Pt(MeCp)Me3 adsorbed on a free monolayer of WSe2, coverage 0.66 per nm², intact
functional: r2SCAN+rVV10
shortest nonbonded distance from H of the adsorbed species to Se of the substrate surface: 2.92 Å

Sr/Ta co-doped orthorhombic Pbcn HfO2 with 3.12% Sr and 6.25% Ta on the cation sites, fully relaxed Hf29Ta2SrO64 supercell, one special quasi-random structure
functional: r2SCAN+rVV10
effective number of nearest neighbors of Ta: 5.7
mean bond length at Ta sites: 1.992 Å
effective number of nearest neighbors of Hf: 5.8
mean bond length at Hf sites: 2.080 Å
effective number of nearest neighbors of Sr: 6.0
mean bond length at Sr sites: 2.377 Å

one Cl atom on free-standing monolayer 1H-WS2 with two S vacancies, one in each face and as close as they can be
functional: r2SCAN+rVV10
remark: barely checked against measurements
energy released on binding the free atom at its most stable site: 3.27 eV
formation energy at the deepest site with ½ Cl2 as reference: -1.98 eV
energy of the most stable site referenced to the pristine-sheet adatom: -2.47 eV

MgF2(110), ligand transfer F* + TiCl4 → Cl* + TiFCl3, which hands Cl to a top Mg atom (originally bonded to 5 F), 1.58 nm² cell
functional: r2SCAN+rVV10
remark: the ligand ends on another atom
chlorine-magnesium distance in the product between the atoms that were meant to bond: 3.77 Å

ferroelectric o-phase (Pca21) Hf0.5Zr0.5O2 (001) layer between two grounded Mo (110) contacts, 8 cation planes thick, ordered alloy, bcc Mo strained to fit the film, abrupt single-domain model, polarization counted from cubic fluorite, with Ti in place of the metal of the electrode's first plane at its top interface, at the bottom electrode
functional: RPBE on r2SCAN+rVV10 geometries
remark: the same calculation in r2SCAN+rVV10 missed its lab check; a band edge is near the Fermi level in r2SCAN+rVV10, so carriers may spill into the film; electrons in the film probably pin an interface's barrier; includes any change in the interface's bonding
change in electron Schottky barrier height on polarization reversal (P away from minus toward the electrode): -0.17 eV

MgO (magnesium monoxide), aluminum substitutional on magnesium adjacent to a boron substitutional on magnesium (Al_Mg–B_Mg), charge +1, Cs symmetry, atom: the defect's B, with 3 O and 3 Mg as neighbours
functional: r2SCAN meta-GGA
single-atom spring constant k_max along the stiffest direction with all other atoms clamped: 19.1 eV/Å²
on-site force constant along the intermediate principal axis (all other atoms fixed): 17.0 eV/Å²
minimum principal value of the onsite force-constant tensor Φ_ii (all other atoms clamped): 16.8 eV/Å²

bond cleavage in adsorbed SiBr3I yielding SiBr2I* + Br* on the Mo/Si termination of tetragonal MoSi2(110)
functional: optB88-vdW//rev-vdW-DF2
remark: not checked against measurements
ΔE of reaction with adsorbates at infinite separation: -0.66 eV

WSi2 (tungsten silicide) [No. 139], W-Si divacancy
functional: RPBE
remark: the same calculation in r2SCAN missed its lab check on diffusion in compounds; uses lower magnetic states in which it wasn't relaxed; may not be converged with the cell's size
effective E_f of the defect in stoichiometric material at 300 °C: 3.12 eV

α-In2Se3-type single layer of GaInSSe2 whose five atomic planes run Se, Ga, S, In, Se from the bottom up, polar form = the one with the fourfold metal at the bottom, this one polar too but AbBaC-stacked, on a lattice relaxed for itself
functional: r2SCAN+rVV10
remark: not checked against measurements
total-energy difference E − E(polar): 9.52 meV per 5-atom cell

bare Ge(100), with buckled dimers (p(2×2)), C atom (bonded to 2 H and 2 C) of intact adsorbed EtCOOH, coverage 0.78 per nm²
functional: r2SCAN on r2SCAN+rVV10 geometries
Bader charge on C in the ground state: 0.05 e

clean m-HfO2(001), surface O atom (bonded to Hf, and to N of the adsorbate; 0.4 Å above the adsorbate-free surface's top heavy atom; one of 2 alike) beside reacted NF3 (split into N (on O) and 3 × F (on Hf)), surface coverage 0.95 nm⁻²
functional: r2SCAN ΔSCF on r2SCAN+rVV10 geometries
remark: its lab check passed, but had no case like this; the surface is metastable, as it has a lower form; other products may be lower
initial-state contribution to the O 1s core-level shift relative to the substrate peak: 1.83 eV

iron interstitial in hydrogenated SiCN glass, 39 at.% hydrogen, E_F at midgap
functional: PBEsol on r2SCAN geometries
remark: not checked against measurements; the glass is a bond-switching model
most stable charge state: 0.00 e

lone Pd adatom at a step of Al(100) whose edge runs along a close-packed row
functional: transition-state theory on RPBE with r2SCAN+rVV10's prefactor
remark: the same calculation in r2SCAN+rVV10 missed its lab check on barriers
jump rate per path parallel to the step at its foot, 25 °C: 2600 s⁻¹
jump rate per path parallel to the step at its foot, 100 °C: 180000 s⁻¹
jump rate per path parallel to the step at its foot, 250 °C: 2.2e+07 s⁻¹
jump rate per path parallel to the step at its foot, 400 °C: 3.1e+08 s⁻¹

[Cu(NO3)3(H2O)2]⁻ in aqueous solution, square pyramidal, doublet, ligand bound by 3 O; ligand, in any protonation state: nitrate
functional: B3LYP-D4/C-PCM with no outer waters
shortest bond length d(Cu–O) between the Cu centre and the ligand: 1.997 Å
longest Cu–O_lig bond length: 2.033 Å
length of the shortest Cu–OH₂ bond: 1.985 Å
longest Cu–water bond distance: 2.253 Å

Ge–Si bond oxidation in GeH2(OH)-SiH3 (SiGe cluster model) by aqueous H2SO5, multi-step oxidation pathway, 3 extra explicit waters, 1 mol L⁻¹ pre-associated etchant
functional: B3LYP-D4/C-PCM
remark: this method missed its lab check; ωB97M-V's barriers for Ge and SiGe are far above those from measured etch rates
Gibbs free energy at 25 °C of the upper point relative to the lower point (points taken from the ωB97M-V barrier): 72.5 kJ mol⁻¹

the reaction Mo(C6H6)2* + O* → Mo(cyclo[CCHCHCHCHCH])(C6H6)* + OH* on Mo(110) precovered with 9.1 O per nm², 1.75 nm² cell
functional: optB88-vdW//rev-vdW-DF2
remark: the same calculation in rev-vdW-DF2 missed its lab check on clean surfaces' barriers; the barrier may be far too high, as the path may not begin at the reactant's lowest pose
E_a relative to separately adsorbed reactants: 1.48 eV